compound & space group & system & theory & density of states within about 0.2 eV of the Fermi level [states/eV per atom] \\
\hline
Nb$_5$SiAs$_2$ & I4/mcm, #140 & (101) face, d$_{slab}$ = 11.4 Å & optB88-vdW & 0.620 \\